half-Heusler BiNiSc by r2SCAN+rVV10 => lattice thermal conductivity along a at 300 K by the Boltzmann equation in r2SCAN 12.04 W/(m K), lattice thermal conductivity along b at 300 K by the Boltzmann equation in r2SCAN 12.04 W/(m K), lattice thermal conductivity along c at 300 K by the Boltzmann equation in r2SCAN 12.04 W/(m K), free path beyond which half of the heat is carried at 300 K by the Boltzmann equation in r2SCAN 73.1 nm, mean lattice thermal conductivity with one isotope of each element at 300 K by the Boltzmann equation in r2SCAN 12.15 W/(m K), share of the heat-carrying phonons' scattering that is by four-phonon collisions at 300 K by the Boltzmann equation in r2SCAN 5.2 %